formula, symmetry, system, method, remark, result
LiMn2O3, C2/c, +2% biaxial strain in the (100) plane, DFT-PBEsol, not the ground state, longest center-to-vertex distance in the Li coordination polyhedron 2.175 angstrom; out-of-plane strain normal to (100) -1.783 %
wurtzite CdS, P63mc, -, RPBE+D3, -, lowest zone-center optical phonon frequency (negative if imaginary) 39.48 1/cm
tetragonal ordered SrHf0.5Zr0.5O3, "I4/m, tetragonal", -, DFT (LDA), -, mean atomic volume 13.2 A^3/atom
cubic TiAl3N4 (titanium aluminum nitride), "Pm-3m, cubic", at the lattice parameters of TiGa3N4, SCAN, -, net spin moment 0.05 μB/atom